Calculated properties

When a slab cut parallel to the (110) plane of ZnIr4Fe (approx. thickness 8 Å, Os instead of the outermost Fe) is calculated with DFT-PBEsol, the density of states within about 0.2 eV of the Fermi level is 1.085 states/eV per atom, the spin polarisation near the Fermi level is -4.96 % and the largest spin moment on one atom is 1.875 μB.